Calculated properties

With vdW-DF-cx, we obtain for TaWAl6 in P4/mmm a density of states within about 0.2 eV of the Fermi energy of 0.602 states/eV per atom.
Calculations on InBi in P4/nmm (ε_biax = +1% in the (001) plane) with GGA-PBE yield a density of states within about 0.2 eV of the Fermi energy of 0.305 states/eV per atom.